DFT results

## AgNbS3 (space group No. 161), +2.4% strain applied along the [1-100] axis
PBEsol results
energy relative to the unstrained cell: 1.989 meV/atom
uniaxial stress, positive in tension: 1.512 GPa

## ordered Ga0.5In1.5O3 (space group No. 6), +3% strain applied along the [100] axis
PBEsol results
energy relative to the unstrained cell: 5.127 meV/atom
uniaxial stress, positive in tension: 4.551 GPa

## ordered Zn0.5Hg0.5Se0.5Te0.5 (space group No. 160), (10-10) biaxial strain, ε = -1.5%
PBE results
energy relative to the unstrained cell: 3.521 meV/atom
mean in-plane stress, positive in tension: -1.125 GPa

## BeZnSeTe (space group P3m1), +1.5% biaxial strain in the (0001) plane
optB88-vdW results
energy relative to the unstrained cell: 1.718 meV/atom
mean in-plane stress, positive in tension: 1.055 GPa

## ordered Ge0.4Si0.6 (space group No. 166), (11-20) biaxial strain, ε = +1.5%
PBE results
energy relative to the unstrained cell: 5.163 meV/atom
mean in-plane stress, positive in tension: 2.571 GPa

## InGa2Al3P6 (space group Cm), +1.6% uniaxial strain along [001], other dimensions held
SevenNet-l3i5 (machine-learned potential) results
energy relative to the unstrained cell: 1.864 meV/atom
uniaxial stress, positive in tension: 1.719 GPa

## HfZr3O8 (space group P1), -3% uniaxial strain along [001]
PBE results
energy relative to the unstrained cell: 6.603 meV/atom
uniaxial stress, positive in tension: -5.367 GPa

## In2S3 (space group R-3c), +2% biaxial strain in the (10-10) plane, other dimensions held
PET-OMat-S+D3(BJ) (machine-learned potential) results
energy relative to the unstrained cell: 8.739 meV/atom
mean in-plane stress, positive in tension: 3.008 GPa

## Ta2NbN3 (space group P-6), -1.2% biaxial strain in the (0001) plane
PET-OMat-S (machine-learned potential) results
energy relative to the unstrained cell: 6.705 meV/atom
mean in-plane stress, positive in tension: -7.870 GPa

## NbWCN (space group No. 156), (0001) biaxial strain, ε = +2.4%
PET-OMAD-S (machine-learned potential) results
energy relative to the unstrained cell: 20.57 meV/atom
mean in-plane stress, positive in tension: 12.55 GPa

## hexagonal gallium mononitride, (11-20) biaxial strain, ε = +1.5%
Tersoff (force field) results
energy relative to the unstrained cell: 5.806 meV/atom
mean in-plane stress, positive in tension: 5.413 GPa

## ordered K0.5Rb0.5YCdAs2 (space group No. 8), (001) in-plane biaxial strain of +3%, no out-of-plane cell relaxation
PET-OMAD-S+D3(BJ) (machine-learned potential) results
energy relative to the unstrained cell: 14.79 meV/atom
mean in-plane stress, positive in tension: 2.915 GPa